Cu2VSe3S (Cm, #8)
functional: vdW-DF
density of states within about 0.4 eV of the Fermi level: 0.585 states/eV per atom

Ag2SnSe3 (Fdd2, #43)
functional: BLYP+D3(BJ)
calculated widest gap near the Fermi level: 0.754 eV
experiment: Ag2SnSe3 (phase not stated): band gap 0.81 eV (293 K, photoelectric gap, photoconductivity)

Cs2SiS3 (C2/m), neutral Si vacancy, 36-atom cell, from the pure elements
functional: r²SCAN
formation energy: 4.5 eV

YSc2Ir3 (P4/mmm), (110) surface, 4.6 Å film
functional: GGA-PBEsol
surface energy: 1.7 J/m2

YScPd2, (110) film, approximately 7 Å thick, with Pt on the outermost Pd sites
functional: WC
density of states within about 0.2 eV of the Fermi level: 0.653 states/eV per atom

AgCu2AsS4 (Fmm2)
functional: r²SCAN
volume: 19 Å³/atom

In4Al4As5Sb3 (Cm), S substituting for As (site 3 of 5), 1 in 10
functional: r2SCAN+rVV10
calculated widest gap near the Fermi level: 0.321 eV
calculated gap between filled and empty levels: 0.000 eV

K2CaSn2S4(010) slab (C2/m, #12), 6.0-Å-thick slab
functional: HSE
electron affinity: 2.0 eV

K3Mg2ZnAs3O12 (C2)
functional: HSE
density: 2.898 g/cm³
mean distance to the nearest neighbour: 1.873 Å
lattice constant a: 17.68 Å
lattice constant b: 7.923 Å
lattice constant c: 5.587 Å
β of the conventional cell: 108.4 °

RhPt2Al3(110) slab (P4/mmm, #123), 10.3-Å-thick slab
functional: GGA-PBEsol
density of states within about 0.2 eV of the Fermi level: 0.307 states/eV per atom

GeSi5C6 (Cm), Al substituting for Si (site 4 of 5), 6.67% Al
functional: HSE06+D3(BJ)
density of states within about 0.4 eV of the Fermi level: 0.051 states/eV per atom

Ca2PtPd3Si4 (P-4m2, #115), neutral platinum-on-silicon antisite (site 1 of 3), pure-element reservoirs, 40-atom supercell
functional: r2SCAN+SOC
remark: doubtful: it includes the strain energy of another functional's geometry
formation energy: 0.2 eV